DFT results

With RPBE//r2SCAN+rVV10, we obtain for the reaction O(surface) + F2(g) → 2 F(surface) + 1/2 O2(g) on rearranged form of bare monoclinic HfO2(001), after replacing 0.9 O per nm² by 2 F each (1.05 nm² cell) (remark: not checked against measurements; a rebuilt layer, which a real surface needn't reach) an average ΔE of reaction over the coverage range from zero to the present coverage of -5.53 eV.